Simulation summary

the rock-salt TaC (110) surface (slab thickness = 7.9 Å) was studied in DFT-PBEsol, where its surface energy equals 3.67 J/m². In experiments on TaC (phase not stated), the mean surface energy is 1.29 J/m² (1373 K).
Within DFT (r2SCAN), Cd replacing In (Cd(In)) in InBP2 [No. 156] (1 out of 9) is found to have a density of states within about 0.4 eV of the Fermi level of 0.112 states/eV per atom.
A 2D slab of Sb2Se3 [No. 62] (1-layer) was studied in PBE+D3, where its electron affinity equals 4.58 eV. As measured, Sb2Se3 (Pnma) has an electron affinity of 4.15 eV.
Within PBEsol+D3, the CuPt-ordered InAs0.5Sb0.5 (11-20) surface (slab thickness = 8.9 Å) is found to have an ionization potential of 4.65 eV.
the ZrWSi2 (010) surface [No. 26] (slab thickness = 14.9 Å) was studied in DFT-PBEsol, where its work function equals 3.52 eV.
Within DFT (r2SCAN), the SnPb4Se5 (11-20) surface [No. 166] (slab thickness = 4.4 Å) is found to have an ionization potential of 4.87 eV.
Within DFT-PBEsol, the ZnMgPI (11-20) surface [No. 156] (slab thickness = 8.5 Å) is found to have a surface energy of 0.30 J/m².
Within PET-OMat-S (machine-learned potential), a neutral vacant S site (Va(S)) (next to 3 In and 1 Zn) in rhombohedral In2ZnS4 (28-atom supercell, elemental reference states) (remark: doubtful: it includes the strain energy of another functional's geometry) is found to have a formation energy of 1.48 eV.
Within DFT-PBE, GaBSb2 [No. 160] is found to have a volume of 23.8 Å³ per atom.
The (11-20) surface of Ti2CN [R-3m] (6.1 Å film) was studied in MACE-MPA-0 (machine-learned potential), where its surface energy equals 3.16 J/m².
The (110) surface of rock-salt HfC [Fm-3m] (8.1 Å film) was studied in DFT (LDA), where its surface energy equals 4.08 J/m². In experiments on HfC (phase not stated), the mean surface energy is 1.825 J/m² (1773 K, multiphase equilibrium).
Within r2SCAN+rVV10, the (100) surface of Ti2PtNiSi2 [Pmn21] (3.7 Å film) (remark: doubtful: it includes the strain energy of another functional's geometry) is found to have a surface energy of 2.58 J/m².
Within DFT (LDA), the Al3CoTaTi (010) surface [No. 38] (slab thickness = 7.5 Å) is found to have a net magnetic moment of 0.00 μB per atom.
A 2D slab of TaInS2Se2 [No. 6] (2-layer-thick film) was studied in PET-OMat-S+D3(BJ) (machine-learned potential), where its cleavage energy equals 0.42 J/m².
Within r2SCAN+D3(BJ), a 2D slab of tetragonal SnBaF4 (2-layer-thick film) is found to have an electron affinity of 2.08 eV.
As replacing P (As(P)) in MoNbTaP3 [No. 146] (1 out of 12) was studied in DFT-PBEsol, where its substitution energy equals 0.91 eV.